{"formula": "BN(CH3)2 adsorbed on Mo(110)", "xc": "RPBE//rev-vdW-DF2", "remark": "the same calculation in rev-vdW-DF2 missed its lab check", "formation energy (against BH3(g), NH3(g), CH4(g) and H2(g)) [eV]": 0.41}
{"formula": "cyclic C(CHCH2)CHCHCHCH adsorbed on the Ru(10-11) surface", "xc": "optB88-vdW//rev-vdW-DF2", "remark": "the same calculation in rev-vdW-DF2 missed its lab check", "formation energy (against CH4(g) and H2(g)) [eV]": 4.71}
{"formula": "Rh(cyclo[CH2CH2CHCHCH2CHCHCH]) adspecies on the (111) surface of rhodium", "xc": "RPBE//rev-vdW-DF2", "remark": "the same calculation in rev-vdW-DF2 missed its lab check", "formation energy (against Rh(s), CH4(g) and H2(g)) [eV]": 9.61}
{"formula": "oxygen interstitial (O_i) in low-density amorphous InGaZnO4, density 5.24 g/cc", "case": "peroxide dumbbell when relaxed at charge 0, O–In bonds of 2.15/2.43 Å at one end and 2.15/2.23 Å at the other, εF at CBM, vs. ½O2", "xc": "DD-PBE0", "remark": "a learned potential made the glass; not checked against measurements, and a related check on crystals missed; a single hole may be bound too weakly; one site in one model; includes a lasting rearrangement of the glass", "formation energy (charge -1) [eV]": -0.24}